Calculated properties

compound, symmetry, system, theory, remark, result
TaMo, Fd-3m, -, LDA, -, "near-Fermi-level density of states (DOS, window half-width ≈ 0.2 eV) 0.659 states/eV per atom; Fermi velocity averaged over the Fermi surface 7.232 10⁵ m/s"
Rh7Sn, Fm-3m, -, LAK, -, V/N 15.2 Å³ per atom
ZnCu5, P4/mmm, -, SG4, -, "near-Fermi-level density of states (DOS, window half-width ≈ 0.2 eV) 0.299 states/eV per atom"
Zr2CSb, P63/mmc, -, LAK, -, formation enthalpy -0.81 eV/atom
TlPO4, I-4, -, SG4, -, C33 16.63 GPa; C44 9.79 GPa; Poisson's ratio (Hill) 0.355; isotropic aggregate VP 2.267 km s⁻¹; transverse sound velocity vt of the polycrystalline aggregate 1.074 km s⁻¹; Debye temperature from elastic wave velocities 137.7 K
ZnCuAl, Ama2, -, GGA-PBEsol, -, B0 113 GPa
La2BiAs, R-3m, -, HSE06, doubtful: it includes the strain energy of another functional's geometry, formation enthalpy -1.55 eV/atom
InAlN2, I-42d, -1.5% uniaxial strain along [001], r²SCAN, -, V/N 12.7 Å³ per atom